Computed values

Compound, Space group, Functional, Remark, Formation enthalpy [eV/atom]
N4Ta3Zr, P-6m2, hybrid DFT (HSE06), doubtful: it includes the strain energy of another functional's geometry, -1.30
CaCdF4, I4_1/amd, WC, -, -3.34
In7P2As2Sb3, I-4m2, SCAN+rVV10, -, -0.20
AlLaSe2, Pmn2_1, DFT (r2SCAN), -, -1.52
costibite cobalt antimony sulfide, -, PET-OMat-S (machine-learned potential), -, -0.36
N3Sc2Zr, I4/mmm, hybrid DFT (HSE06), -, -2.05
Ge4S2SnTe3, Cm, DFT (r2SCAN), -, -0.12
Rh3Ru, Pm-3m, DFT-PBEsol, -, 0.03
Ag5Ca, P6/mmm, hybrid DFT (HSE06), doubtful: it includes the strain energy of another functional's geometry, -0.15
Ga3B4P7, I-4m2, MACE-MPA-0 (machine-learned potential), -, -0.20
MgSrTl2, Fm-3m, MACE-MPA-0 (machine-learned potential), -, -0.28
Pt5Ta, C2/m, optB86b-vdW, doubtful: it includes the strain energy of another functional's geometry, -0.53
Ba3CaTe4, Cmmm, optB88-vdW, -, -1.95
C4HfNbTi2, Pmm2, DFT-PBEsol, -, -0.87
Ga2SiTe, I-42d, r2SCAN-L, -, -0.19
InPdZr2, P4/mmm, SevenNet-l3i5 (machine-learned potential), -, -0.48